Calculated properties

* tetragonal SrAg2GaGe (strontium silver gallium germanide) [I4mm, tetragonal], (100) surface plane, 4.5 Å thick film: DFT (PBEsol) mean NN distance 2.669 Å, film thickness measured between the outermost atomic centers 2.945 Å, minimum interatomic distance 2.525 Å
* orthorhombic BeCdSe2 (beryllium cadmium selenide) [Pna21, orthorhombic], (100) surface plane, 13.5 Å thick film: HSE06 hybrid DFT calculated E_gap 2.88 eV